DFT results

Re3WS4Se4 [R3m] by LDA (remark: doubtful: it includes the strain energy of another functional's geometry) => excess enthalpy over a mechanical mixture of R3m WSSe and R3m ReSSe -24.11 meV/atom